Compound, Case, Theory, Remark, Depth of the bulk valence band maximum below the average of the two surface vacuum levels [eV]
a free-standing (100) film of 6 cation layers cut from antipolar orthorhombic (Pbca) ZrO2, "indexed on a 10.1 × 5.3 × 5.1 Å cell, with 2 × (O added as a peroxide) on each face per 27 Å² cell", r2SCAN+rVV10, the same calculation in HSE06 missed its lab check; the k-mesh can miss a band edge, 9.43